Calculated properties

## HI2Tb (No. 160)
PBEsol, with the gap widened to HSE06's results
remark: 4f levels left out
optical dielectric constant ε_∞ with the gap opened to match HSE06: 4.7
static permittivity ε_s (HSE06-corrected band gap): 7.1

## zinc-blende GaP (No. 216)
PBEsol, with the gap widened to HSE06's results
optical dielectric constant ε_∞ with the gap opened to match HSE06: 9.5
static permittivity ε_s (HSE06-corrected band gap): 11.6

## BaBr3Cs (No. 161)
PBEsol, with the gap widened to HSE06's results
optical dielectric constant ε_∞ with the gap opened to match HSE06: 2.6
static permittivity ε_s (HSE06-corrected band gap): 7.2

## Ge2O6Sn (No. 136), carriers: electrons
PBEsol, with the gap widened to HSE06's results
optical dielectric constant ε_∞ with the gap opened to match HSE06: 4.0
static permittivity ε_s (HSE06-corrected band gap): 14.0

## AgCdInS3 (No. 8)
PBEsol, with the gap widened to HSE06's results
optical dielectric constant ε_∞ with the gap opened to match HSE06: 6.4
static permittivity ε_s (HSE06-corrected band gap): 10.0

## MoSeS (P-3m1)
PBEsol, with the gap widened to HSE06's results
optical dielectric constant ε_∞ with the gap opened to match HSE06: 11.1
static permittivity ε_s (HSE06-corrected band gap): 11.4

## Ca6O8Sn (No. 225)
PBEsol, with the gap widened to HSE06's results
optical dielectric constant ε_∞ with the gap opened to match HSE06: 3.2
static permittivity ε_s (HSE06-corrected band gap): 12.6

## RhSbSe (P213)
PBEsol, with the gap widened to HSE06's results
optical dielectric constant ε_∞ with the gap opened to match HSE06: 19.5
static permittivity ε_s (HSE06-corrected band gap): 26.2

## K3SmO3 (Imma)
PBEsol, with the gap widened to HSE06's results
remark: 4f levels left out
optical dielectric constant ε_∞ with the gap opened to match HSE06: 3.0
static permittivity ε_s (HSE06-corrected band gap): 11.5

## CdCu2S2Se2Si (No. 5)
PBEsol, with the gap widened to HSE06's results
optical dielectric constant ε_∞ with the gap opened to match HSE06: 7.0
static permittivity ε_s (HSE06-corrected band gap): 10.0

## Ba2OTe (No. 129)
PBEsol, with the gap widened to HSE06's results
optical dielectric constant ε_∞ with the gap opened to match HSE06: 4.8
static permittivity ε_s (HSE06-corrected band gap): 19.5

## BaCaSn (No. 62)
PBEsol, with the gap widened to HSE06's results
optical dielectric constant ε_∞ with the gap opened to match HSE06: 16.5
static permittivity ε_s (HSE06-corrected band gap): 33.9

## tetragonal BaO2, carriers: holes
PBEsol, with the gap widened to HSE06's results
optical dielectric constant ε_∞ with the gap opened to match HSE06: 3.2
static permittivity ε_s (HSE06-corrected band gap): 18.7

## AlCuSe4Zn2 (No. 121)
PBEsol, with the gap widened to HSE06's results
optical dielectric constant ε_∞ with the gap opened to match HSE06: 6.3
static permittivity ε_s (HSE06-corrected band gap): 8.9

## BaCu2O2 (No. 141)
PBEsol, with the gap widened to HSE06's results
optical dielectric constant ε_∞ with the gap opened to match HSE06: 5.1
static permittivity ε_s (HSE06-corrected band gap): 16.2

## Cd2P4PbSi (No. 82)
PBEsol, with the gap widened to HSE06's results
optical dielectric constant ε_∞ with the gap opened to match HSE06: 12.0
static permittivity ε_s (HSE06-corrected band gap): 15.8